Calculated properties

compound; symmetry; case; method; remark; result
Hf3MoIr2; No. 65; -; PBEsol; -; "DOS within ~0.2 eV of E_F 0.430 states/eV per atom; modulus of rigidity (Hill average) 89.36 GPa; Hill Young's modulus E_H 235.1 GPa; polycrystalline Poisson's ratio ν (Hill average) 0.315; polycrystalline longitudinal sound velocity 4.490 km s⁻¹; transverse sound velocity v_t of the polycrystalline aggregate 2.332 km s⁻¹"
Y2RhGa3; No. 8; -; PET-OMAD-S (machine-learned potential); without LO-TO splitting; maximum zone-center phonon frequency (no LO-TO splitting) 218 cm-1
iron monoaluminide; No. 74; (001) in-plane biaxial strain of +2%; HSE06; doubtful: it relaxed to a cell whose proportions differ from the given one's by over 8%; min. optical phonon freq. at Γ (imag. as negative) 138.7 cm-1
ZrV3P2; No. 107; -; r2SCAN; without LO-TO splitting; maximum zone-center phonon frequency (no LO-TO splitting) 423 cm-1
PdFe8; No. 139; -; vdW-DF2; -; volume per atom 13 Å³/atom
Ta2Nb2Mo3Pt; Pmmm; -; HSE06; -; ΔE_f -0.3 eV per atom
Sc2TiRh3; No. 65; -; PBEsol; -; ΔE_f -0.9 eV per atom
Ba2NiZnAs2; No. 187; -; optB86b-vdW; -; calculated band gap 0.0 eV